Simulation summary

| Crystal | Symmetry | Theory | B_0 [GPa] |
|---|---|---|---|
| Sr4GaSb | Pnma | r2SCAN+rVV10 | 28 |
| Ag2In2GeSe6 | Cc | DFT (r2SCAN) | 32 |
| Gd24YGa7O48 | Cm | DFT (r2SCAN) | 142 |
| Te2O5 (tellurium pentoxide) | P21 | DFT (r2SCAN) | 52 |
| Co7Ir | Fm-3m | DFT (r2SCAN) | 211 |
| Bi2O2Se (bismuth oxyselenide) | I4/mmm | DFT (r2SCAN) | 87 |
| AlGeSe3 | P-31m | r2SCAN+D4 | 34 |
| NdDyTe2 | R-3m | r2SCAN+rVV10 | 69 |
| CrRhAs | P-62m | DFT (r2SCAN) | 161 |
| LuRhO3 | Pnma | DFT (r2SCAN) | 211 |
| Sn3SiO5 | Cc | DFT (r2SCAN) | 30 |
| MnNi2 | I41/amd | DFT (r2SCAN) | 174 |